Crystal  Space group  System  Method  Result  expt.
Ag₂CdGeTe₃Se  Cm  -  r²SCAN+rVV10  volumetric mass density 5.94 g/cm³; E_hull (compound itself excluded from the hull) 26 meV per atom; cohesive energy per atom 2.93 eV per atom  -
LaGeSb  Cmcm  -  r²SCAN+rVV10  volumetric mass density 6.83 g/cm³; E_hull (compound itself excluded from the hull) 66 meV per atom; cohesive energy per atom 4.64 eV per atom; N(E_F) 0.29 per eV per atom  -
U2Fe2Sn  P4/mbm  -  DFT-r2SCAN  volumetric mass density 12.31 g/cm³; E_hull (compound itself excluded from the hull) 94 meV per atom; cohesive energy per atom 4.71 eV per atom  -
Sr₂NiRh  Amm2  -  DFT-r2SCAN  volumetric mass density 5.27 g/cm³; E_hull (compound itself excluded from the hull) 43 meV per atom; cohesive energy per atom 3.57 eV per atom; N(E_F) 0.43 per eV per atom  -
Ho₂Ir₃Ga₉  Cmcm  -  DFT-r2SCAN  volumetric mass density 11.11 g/cm³; E_hull (compound itself excluded from the hull) -62 meV per atom; N(E_F) 0.25 per eV per atom  -
Ag₂HgGeSe₄  I4̄2m  -  DFT-r2SCAN  volumetric mass density 6.28 g/cm³; E_hull (compound itself excluded from the hull) 8 meV per atom; cohesive energy per atom 2.77 eV per atom  -
Sb₂Te₂S  R3̄m  -  optB86b-vdW  volumetric mass density 5.93 g/cm³; E_hull (compound itself excluded from the hull) -8 meV per atom  -
CrTiNbO6  P42nm  -  r²SCAN+U  volumetric mass density 4.97 g/cm³; E_hull (compound itself excluded from the hull) 7 meV per atom  -
Lu₃₁ScO₃₂(O₂)₁₆  Cm  -  DFT-r2SCAN  volumetric mass density 9.32 g/cm³; E_hull (compound itself excluded from the hull) 28 meV per atom; cohesive energy per atom 6.53 eV per atom  -
La₁₆YNi₇Ir₈O₄₈  P1̄  -  r²SCAN+U  volumetric mass density 8.26 g/cm³; E_hull (compound itself excluded from the hull) 12 meV per atom; N(E_F) 0.15 per eV per atom  -
LaRuIn2  Cmcm  -  DFT-r2SCAN  volumetric mass density 8.39 g/cm³; E_hull (compound itself excluded from the hull) -18 meV per atom; cohesive energy per atom 4.28 eV per atom; N(E_F) 0.40 per eV per atom  -
La₂Ti₂O₇  P2₁  -  DFT-r2SCAN  volumetric mass density 5.76 g/cm³; E_hull (compound itself excluded from the hull) -27 meV per atom; cohesive energy per atom 7.01 eV per atom  density 5.6 g/cm³
full-Heusler Fe₂TiSi  -  -  DFT-r2SCAN  volumetric mass density 6.93 g/cm³; E_hull (compound itself excluded from the hull) -37 meV per atom; cohesive energy per atom 5.20 eV per atom  -
Pd₈B  Fm3̄m  no spin  DFT-r2SCAN  volumetric mass density 11.15 g/cm³; cohesive energy per atom 4.46 eV per atom; N(E_F) 0.846 per eV per atom  -
NaLiAs₂S₄  P1  -  DFT-r2SCAN  volumetric mass density 2.94 g/cm³; E_hull (compound itself excluded from the hull) 5 meV per atom; cohesive energy per atom 3.22 eV per atom  -
Au8Sc7NbS16  C2/m  -  r²SCANh  volumetric mass density 5.74 g/cm³; E_hull (compound itself excluded from the hull) 54 meV per atom  -